Crystal & Case & Theory & Remark & Quadrupole coupling C_Q of ¹¹⁵In [MHz] \\
\hline
am-InGaZnO$_{4}$ & In atom (bonded to 5 O; to 6 O without the defect; 2.42 Å from the defect) at an O vacancy (charge 0; the missing O was bonded to 3 In and 1 Zn; nearest metals In at 1.5 Å, In at 2.0 Å, In at 2.4 Å, Zn at 2.5 Å and Zn at 3.1 Å) & LAK on r2SCAN geometries & such values missed their lab check, which had only other elements; a learned potential made the glass & -111 \\